Computed values

| compound | symmetry | case | functional | remark | net magnetic moment μ [μB per atom] |
|---|---|---|---|---|---|
| MgVO₃ | No. 63 | - | r²SCAN-L | - | 0.20 |
| GdP₅(001) slab | No. 11 | 15.5 Å thick | hybrid DFT (HSE06) | doubtful: the cells may differ in a second way, such as a distortion that only some of them made, so their differences needn't come from the stated change | 1.17 |